Compound  Case  Theory  Remark  Isotropic component of the nickel-61 hyperfine tensor [MHz]
4H-SiC  Ni-for-Si substitution, 4H polytype, charge -1, spin 3/2, on the hexagonal site of Si, about C3v symmetry, nucleus: Ni with 4 C at 1.97 to 1.99 Å, part of the defect and with the most spin  r²SCAN on HSE06 geometries  transition-metal guests' couplings missed their lab check; much of the isotropic part may be the PAW potential's error; the orbital term is left out, and may be large  30.9
alpha-GaN  Ni-for-Ga substitution, charge -1, spin 1, about C1 symmetry, nucleus: Ni with 4 N at 2.01 to 2.03 Å, part of the defect and with the most spin  PBEsol on HSE06 geometries  transition-metal guests' couplings missed their lab check; much of the isotropic part may be the PAW potential's error; the orbital term is left out, and may be large  36.9